First-principles data

a single Rh_N substitutional defect in the first atomic layer of TiN(100) (Rh does not stay on-site when relaxed) was studied in BEEF-vdW on rescaled rev-vdW-DF2 geometries (remark: the same calculation in rev-vdW-DF2 missed its lab check on pure metals), where its substitution energy (Rh taken from solid Rh, N returned to gaseous NH3 minus 3/2 H2) equals 1.86 eV and its segregation energy (from the like site 4.3 Å deep, negative if this site is favored) equals -4.02 eV.
rocksalt-structured AlN with 12.5% of its cation sites taken by In and 12.5% by Y (fully relaxed, single Al₃₆In₆Y₆N₄₈ SQS) was studied in DFT (PBEsol) (remark: the same calculation in HSE06 missed its lab check), where its computed band gap (counting any defect levels) equals 2.65 eV.